First-principles data

## monoclinic Ba1 La2 O6 Sn1(001) [P2₁/c, monoclinic], 4.4 Å slab
HSE06 results
theoretical smallest direct gap: 3.156 eV

## orthorhombic Au1 O3 Ra2(100) [Immm, orthorhombic], 7.7 Å slab
BEEF-vdW results
remark: doubtful: it includes the strain energy of another functional's geometry
surface energy: 0.8 J/m2

## hexagonal Bi1 K4 Rb2 Sb1 [P6̄m2, hexagonal], barium substitutional on rubidium (next to 3 Bi and 6 K), site fraction 1/6
mBEEF results
remark: doubtful: the moment doesn't fit the electron count, so bands are partly filled on this k-mesh
net spin moment of the cell: 0.750 μB
largest spin moment on one atom: 0.046 μB

## tetragonal Cu2 Ni1 Pd3(110) [P4/mmm, tetragonal], 4.1 Å slab
HISS results
net moment: 0.3 μB/atom

## tetragonal O4 Sr2 Ta1(100) [I4/mmm, tetragonal], 8.0 Å slab
r²SCAN+D3(BJ)-ATM results
density of states within about 0.2 eV of the Fermi level: 0.364 states/eV per atom

## BaRhB [P4/nmm], (100) surface, 9.7 Å film
HSE06 results
work function: 2.8 eV

## tetragonal Ni8 Sb1(001) [I4/mmm, tetragonal], 7.2 Å slab
PBEsol results
surface energy: 2.2 J/m2

## monoclinic Co5 Fe4 Ni7 [P2/m, monoclinic], neutral iron-on-nickel antisite defect (site 4 of 4), calculated in a cell of 32 atoms
r²SCAN results
mean outward shift of the defect site's first shell of neighbours: 0.025 Å
largest shift of a host atom: 0.085 Å

## Cs2Rh2NiS4 [Fmmm], (110) surface, 5.1 Å film
HSE06 results
remark: doubtful
theoretical band gap: 0.6 eV

## trigonal Ni3 Ti1 Zn2 [P3̄m1, trigonal]
HSE06 results
remark: doubtful: it includes the strain energy of another functional's geometry
energy of formation: -0.3 eV/atom

## hexagonal Ca2 Ir3 V1 [P6₃/mmc, hexagonal]
PBEsol results
density of states within about 0.4 eV of the Fermi level: 0.724 states/eV per atom

## tetragonal Ca1 Pd4 Sn2 [I4/mcm, tetragonal], cadmium substitutional on palladium, site fraction 1/16
r²SCAN results
density of states within about 0.4 eV of the Fermi level: 0.391 states/eV per atom

## delafossite YCuO₂(101̄0) [R3̄m, rhombohedral], 5.1 Å slab
PBEsol results
theoretical band gap: 0.0 eV
measured: bulk YCuO2 (phase not stated): optical gap 3.5 eV

## distorted perovskite strontium hafnium sulfide(100), 7.0 Å slab
vdW-DF3-opt1 results
theoretical band gap: 2.0 eV

## NbSe2I2, neutral Nb vacancy in a sheet, 30-atom cell, from the pure elements
vdW-DF-cx results
remark: doubtful: it includes the strain energy of another functional's geometry
defect formation energy: 4.1 eV

## orthorhombic As4 Ga7 P3 [Imm2, orthorhombic], neutral vacancy on the arsenic sublattice (site 4 of 4), calculated in a cell of 28 atoms
r²SCAN results
mean outward shift of the defect site's first shell of neighbours: -0.186 Å
largest shift of a host atom: 0.893 Å